First-principles data

[HSE06 on r²SCAN geometries] amorphous 2:1:3 indium-gallium-zinc oxide, O atom (bonded to 2 In, 1 Ga and 1 Zn; to 1 In, 1 Ga and 1 Zn without the defect; 2.87 Å from the defect) at an O vacancy (charge +2; the missing O was bonded to 3 In and 1 Zn; nearest metals In at 2.3 Å, In at 2.3 Å, In at 2.4 Å, Zn at 2.8 Å and Zn at 3.3 Å) (remark: such values missed their lab check; a learned potential made the glass): ¹⁷O quadrupolar coupling constant C_Q = -3.65 MHz
[HSE06 on r²SCAN geometries] gallium zinc oxide (amorphous, 1 Ga per 2 Zn), O atom (bonded to 1 Ga and 2 Zn; 2.69 Å from the defect) at an O vacancy (charge 0; the missing O was bonded to 1 Ga and 3 Zn; nearest metals Zn at 1.4 Å, Ga at 1.7 Å, Zn at 1.9 Å, Zn at 2.4 Å and Zn at 3.4 Å) (remark: such values missed their lab check; a learned potential made the glass): ¹⁷O quadrupolar coupling constant C_Q = 4.29 MHz
[r²SCAN] amorphous 1:4:1 indium-gallium-zinc oxide, O atom (bonded to 1 In and 2 Ga; 3.42 Å from the defect) at interstitial H (charge -1; as a hydroxyl; nearest metals Zn at 2.4 Å, Ga at 2.4 Å, Ga at 2.4 Å, Ga at 2.5 Å and Ga at 2.7 Å) (remark: such values missed their lab check; a learned potential made the glass; metals trap two of the electrons, and in HSE06 such forms are almost never as stable as charge +1; includes a lasting rearrangement of the glass): ¹⁷O quadrupolar coupling constant C_Q = 4.47 MHz, asymmetry parameter η of the electric field gradient tensor = 0.32
[LAK on r²SCAN geometries] amorphous 5:1:3 indium-gallium-zinc oxide, O atom (bonded to 2 In, 1 Ga and 1 Zn; 3.72 Å from the defect) at an O vacancy (charge +2; the missing O was bonded to 2 In and 2 Zn; nearest metals In at 2.3 Å, In at 2.5 Å, Zn at 2.5 Å, Zn at 2.7 Å and Zn at 2.8 Å) (remark: such values missed their lab check; a learned potential made the glass; includes a lasting rearrangement of the glass; the sign means little, as η is near 1): ¹⁷O quadrupolar coupling constant C_Q = 0.97 MHz
[LAK on r²SCAN geometries] indium zinc oxide (amorphous, 2 In per 1 Zn), O atom (bonded to 3 In; 3.39 Å from the defect) at an O vacancy holding two H (charge 0; as two H on metals; the missing O was bonded to 4 In; nearest metals In at 1.9 Å, In at 2.1 Å, In at 2.4 Å, In at 2.6 Å and In at 3.4 Å) (remark: such values missed their lab check; a learned potential made the glass): ¹⁷O quadrupolar coupling constant C_Q = 5.18 MHz
[HSE06 on r²SCAN geometries] amorphous In-Ga-Zn oxide (In:Ga:Zn = 3:2:1), O atom (bonded to 4 In at 2.16 to 2.25 Å), defect-free, quenched sample 4 (remark: such values missed their lab check; a learned potential made the glass): ¹⁷O quadrupolar coupling constant C_Q = 3.37 MHz
[r²SCAN] amorphous In-Ga-Zn oxide (In:Ga:Zn = 5:1:6), O atom (bonded to 1 In and 2 Zn; 3.80 Å from the defect) at interstitial H (charge +1; as a hydroxyl; nearest metals Zn at 2.4 Å, Zn at 2.4 Å, In at 2.6 Å, Ga at 2.7 Å and In at 2.9 Å) (remark: such values missed their lab check; a learned potential made the glass): ¹⁷O quadrupolar coupling constant C_Q = 4.84 MHz, asymmetry parameter η of the electric field gradient tensor = 0.23
[HSE06 on r²SCAN geometries] gallium zinc oxide (amorphous, 1 Ga per 1 Zn), O atom (bonded to 1 Ga and 3 Zn at 1.94 to 2.01 Å), defect-free, quenched sample 7 (remark: such values missed their lab check; a learned potential made the glass): ¹⁷O quadrupolar coupling constant C_Q = -2.65 MHz
[HSE06 on r²SCAN geometries] indium gallium oxide (amorphous, 1 In per 2 Ga), O atom (bonded to 1 In and 2 Ga at 1.86 to 2.08 Å), defect-free, quenched sample 4 (remark: such values missed their lab check; a learned potential made the glass): ¹⁷O quadrupolar coupling constant C_Q = 4.32 MHz
[LAK on r²SCAN geometries] gallium zinc oxide (amorphous, 5 Ga per 1 Zn), O atom (bonded to 3 Ga; 2.83 Å from the defect) at an O vacancy (charge 0; the missing O was bonded to 3 Ga; nearest metals Ga at 1.6 Å, Ga at 1.7 Å, Ga at 2.3 Å, Ga at 3.2 Å and Ga at 3.3 Å) (remark: such values missed their lab check; a learned potential made the glass; includes a lasting rearrangement of the glass): ¹⁷O quadrupolar coupling constant C_Q = 5.42 MHz
[LAK on r²SCAN geometries] indium zinc oxide (amorphous, 1 In per 2 Zn), O atom (neighbours In at 2.05 Å (which has 4 O), In at 2.20 Å (6 O), In at 2.45 Å (6 O), In at 2.49 Å (6 O); 2.19 Å from the defect) at an O vacancy (charge +2; the missing O was bonded to 2 In and 2 Zn; nearest metals In at 2.2 Å, Zn at 2.2 Å, In at 2.3 Å, Zn at 2.8 Å and Zn at 3.4 Å) (remark: such values missed their lab check; a learned potential made the glass): ¹⁷O quadrupolar coupling constant C_Q = 4.46 MHz, asymmetry parameter η of the electric field gradient tensor = 0.48
[r²SCAN] amorphous 2:1:2 indium-gallium-zinc oxide, O atom (bonded to 3 In and 1 Zn at 2.02 to 2.31 Å), defect-free, quenched sample 6 (remark: such values missed their lab check; a learned potential made the glass): ¹⁷O quadrupolar coupling constant C_Q = -2.43 MHz, asymmetry parameter η of the electric field gradient tensor = 0.36
[HSE06 on r²SCAN geometries] indium zinc oxide (amorphous, 5 In per 1 Zn), O atom (bonded to 3 In and 1 Zn; 2.85 Å from the defect) at an O vacancy holding one H (charge -1; as H on metal; the missing O was bonded to 4 In; nearest metals In at 1.9 Å, In at 2.0 Å, In at 2.3 Å, In at 2.9 Å and Zn at 3.7 Å) (remark: such values missed their lab check; a learned potential made the glass; it may ionize in a larger cell; metals trap two of the electrons, and in HSE06 such forms are almost never as stable as charge +1): ¹⁷O quadrupolar coupling constant C_Q = 4.84 MHz
[LAK on r²SCAN geometries] low-density amorphous InGaZnO4 (5.24 g/cm³), O atom (neighbours Ga at 1.84 Å (which has 4 O), Zn at 1.87 Å (3 O), Zn at 1.90 Å (3 O); 3.25 Å from the defect) at an O vacancy with one H 2.5 Å away (charge -1; as H on metal; the missing O was bonded to 1 In and 2 Zn; the metals nearest to the vacant site are Zn at 1.2 Å, In at 1.9 Å, Zn at 2.8 Å, Ga at 3.1 Å and Ga at 3.4 Å) (remark: such values missed their lab check; a learned potential made the glass; metals trap two of the electrons, and in HSE06 such forms are almost never as stable as charge +1): ¹⁷O quadrupolar coupling constant C_Q = 4.82 MHz, asymmetry parameter η of the electric field gradient tensor = 0.24
[r²SCAN] indium gallium oxide (amorphous, 2 In per 1 Ga), O atom (bonded to 3 In and 1 Ga at 2.07 to 2.20 Å), defect-free, quenched sample 4 (remark: such values missed their lab check; a learned potential made the glass): ¹⁷O quadrupolar coupling constant C_Q = -1.72 MHz, asymmetry parameter η of the electric field gradient tensor = 0.06
[HSE06 on r²SCAN geometries] indium gallium oxide (amorphous, 3 In per 1 Ga), O atom (bonded to 3 In and 1 Ga; 3.34 Å from the defect) at interstitial H (charge -1; as a hydroxyl; nearest metals In at 2.5 Å, In at 2.6 Å, In at 2.8 Å, In at 3.0 Å and In at 3.3 Å) (remark: such values missed their lab check; a learned potential made the glass; it may ionize in a larger cell; metals trap two of the electrons, and in HSE06 such forms are almost never as stable as charge +1): ¹⁷O quadrupolar coupling constant C_Q = -3.23 MHz
[HSE06 on r²SCAN geometries] gallium zinc oxide (amorphous, 1 Ga per 5 Zn), O atom (bonded to 4 Zn; 3.24 Å from the defect) (the higher in coupling of 2 such) at an O vacancy (charge 0; the missing O was bonded to 4 Zn; nearest metals Zn at 1.5 Å, Zn at 1.5 Å, Zn at 1.9 Å, Zn at 2.4 Å and Zn at 3.4 Å) (remark: such values missed their lab check; a learned potential made the glass): ¹⁷O quadrupolar coupling constant C_Q = 1.94 MHz
[HSE06 on r²SCAN geometries] amorphous 3:1:1 indium-gallium-zinc oxide, O atom (bonded to 3 In and 1 Ga; 3.94 Å from the defect) at interstitial H (charge -1; as H on metal; nearest metals In at 1.8 Å, In at 2.0 Å, Ga at 3.2 Å, Zn at 3.3 Å and Ga at 3.5 Å) (remark: such values missed their lab check; a learned potential made the glass; usually not the lowest form at this charge): ¹⁷O quadrupolar coupling constant C_Q = -3.45 MHz
[r²SCAN] indium zinc oxide (amorphous, 1 In per 1 Zn), O atom (bonded to 3 In; 3.32 Å from the defect) at an O vacancy (charge 0; the missing O was bonded to 4 In; nearest metals In at 1.4 Å, In at 2.0 Å, In at 2.4 Å, In at 2.5 Å and Zn at 3.3 Å) (remark: such values missed their lab check; a learned potential made the glass): ¹⁷O quadrupolar coupling constant C_Q = 6.17 MHz, asymmetry parameter η of the electric field gradient tensor = 0.48
[r²SCAN] amorphous In-Ga-Zn oxide (In:Ga:Zn = 2:3:1), O atom (bonded to 1 In, 1 Ga and 1 Zn at 1.81 to 2.06 Å), defect-free, quenched sample 7 (remark: such values missed their lab check; a learned potential made the glass): ¹⁷O quadrupolar coupling constant C_Q = 5.13 MHz, asymmetry parameter η of the electric field gradient tensor = 0.38
[HSE06 on r²SCAN geometries] amorphous 2:1:1 indium-gallium-zinc oxide, O atom (bonded to 3 In and 1 Zn; 3.15 Å from the defect) at an O vacancy with one H 2.6 Å away (charge -1; as H on metal; the missing O was bonded to 2 In and 2 Zn; the metals nearest to the vacant site are Zn at 1.6 Å, In at 1.9 Å, In at 2.1 Å, Zn at 2.5 Å and Zn at 3.5 Å) (remark: such values missed their lab check; a learned potential made the glass; metals trap two of the electrons, and in HSE06 such forms are almost never as stable as charge +1): ¹⁷O quadrupolar coupling constant C_Q = 1.46 MHz
[r²SCAN] amorphous 1:2:1 indium-gallium-zinc oxide, O atom (bonded to 1 Ga and 2 Zn; to 2 Ga and 2 Zn without the defect; 2.65 Å from the defect) at an O vacancy (charge +2; the missing O was bonded to 2 Ga and 1 Zn; nearest metals Ga at 1.9 Å, Zn at 2.3 Å, Ga at 2.6 Å, Zn at 3.2 Å and Zn at 3.2 Å) (remark: such values missed their lab check; a learned potential made the glass; the sign means little, as η is near 1): ¹⁷O quadrupolar coupling constant C_Q = -4.41 MHz, asymmetry parameter η of the electric field gradient tensor = 0.98
[HSE06 on r²SCAN geometries] amorphous In-Zn oxide (In:Zn = 1:3), O atom (bonded to 3 In and 1 Zn; 2.85 Å from the defect) at an O vacancy (charge +2; the missing O was bonded to 1 In and 3 Zn; nearest metals Zn at 2.3 Å, In at 2.3 Å, Zn at 2.6 Å, Zn at 2.7 Å and Zn at 2.7 Å) (remark: such values missed their lab check; a learned potential made the glass): ¹⁷O quadrupolar coupling constant C_Q = 3.53 MHz
[HSE06 on r²SCAN geometries] amorphous 1:1:4 indium-gallium-zinc oxide, O atom (bonded to 1 In and 3 Zn; 3.17 Å from the defect) at an O vacancy with one H 3.8 Å away (charge -1; as H on metal; the missing O was bonded to 1 In, 1 Ga and 2 Zn; the metals nearest to the vacant site are Zn at 1.6 Å, In at 1.6 Å, Zn at 2.1 Å, Zn at 2.4 Å and Ga at 2.9 Å) (remark: such values missed their lab check; a learned potential made the glass; it may ionize in a larger cell; metals trap two of the electrons, and in HSE06 such forms are almost never as stable as charge +1): ¹⁷O quadrupolar coupling constant C_Q = 3.15 MHz
[LAK on r²SCAN geometries] gallium zinc oxide (amorphous, 2 Ga per 1 Zn), O atom (bonded to 3 Ga; to 3 Ga and 1 Zn without the defect; 3.39 Å from the defect) at interstitial H (charge +1; as a hydroxyl; nearest metals Ga at 2.4 Å, Ga at 2.4 Å, Ga at 2.6 Å, Ga at 2.9 Å and Ga at 2.9 Å) (remark: such values missed their lab check; a learned potential made the glass; includes a lasting rearrangement of the glass): ¹⁷O quadrupolar coupling constant C_Q = 4.45 MHz
[HSE06 on r²SCAN geometries] indium gallium oxide (amorphous, 1 In per 5 Ga), O atom (bonded to 1 In and 2 Ga; 2.94 Å from the defect) at an O vacancy holding one H (charge -1; as H on metal; the missing O was bonded to 1 In and 2 Ga; nearest metals Ga at 1.6 Å, In at 1.7 Å, Ga at 2.2 Å, Ga at 3.3 Å and In at 3.4 Å) (remark: such values missed their lab check; a learned potential made the glass; metals trap two of the electrons, and in HSE06 such forms are almost never as stable as charge +1; includes a lasting rearrangement of the glass): ¹⁷O quadrupolar coupling constant C_Q = 4.87 MHz
[HSE06 on r²SCAN geometries] amorphous In-Ga-Zn oxide (In:Ga:Zn = 1:3:2), O atom (bonded to 1 In and 2 Ga; 3.69 Å from the defect) at interstitial H (charge +1; as a hydroxyl; nearest metals Ga at 2.4 Å, Zn at 2.6 Å, In at 3.0 Å, Ga at 3.1 Å and Zn at 3.3 Å) (remark: such values missed their lab check; a learned potential made the glass; the sign means little, as η is near 1): ¹⁷O quadrupolar coupling constant C_Q = 4.83 MHz
[HSE06 on r²SCAN geometries] indium zinc oxide (amorphous, 1 In per 5 Zn), O atom (bonded to 4 Zn; 3.04 Å from the defect) at an O vacancy holding one H (charge +1; as H on metal; the missing O was bonded to 2 In and 2 Zn; nearest metals Zn at 2.0 Å, Zn at 2.0 Å, In at 2.2 Å, In at 2.9 Å and Zn at 3.2 Å) (remark: such values missed their lab check; a learned potential made the glass; the sign means little, as η is near 1): ¹⁷O quadrupolar coupling constant C_Q = -1.40 MHz
[r²SCAN] amorphous 1:3:6 indium-gallium-zinc oxide, O atom (bonded to 1 Ga and 2 Zn; 3.36 Å from the defect) at an O vacancy (charge 0; the missing O was bonded to 4 Zn; nearest metals Zn at 1.6 Å, Zn at 1.8 Å, Zn at 1.9 Å, Zn at 2.6 Å and Ga at 3.5 Å) (remark: such values missed their lab check; a learned potential made the glass): ¹⁷O quadrupolar coupling constant C_Q = 4.93 MHz, asymmetry parameter η of the electric field gradient tensor = 0.53
[HSE06 on r²SCAN geometries] amorphous In2O3, O atom (bonded to 3 In; 3.70 Å from the defect) at an O vacancy holding one H (charge +1; as H on metal; the missing O was bonded to 4 In; nearest metals In at 2.3 Å, In at 2.4 Å, In at 2.5 Å, In at 2.6 Å and In at 3.5 Å) (remark: such values missed their lab check; a learned potential made the glass): ¹⁷O quadrupolar coupling constant C_Q = 4.83 MHz
[r²SCAN] amorphous In-Ga-Zn oxide (In:Ga:Zn = 10:1:1), O atom (bonded to 3 In at 2.05 to 2.12 Å), defect-free, quenched sample 5 (remark: such values missed their lab check; a learned potential made the glass): ¹⁷O quadrupolar coupling constant C_Q = 4.29 MHz, asymmetry parameter η of the electric field gradient tensor = 0.65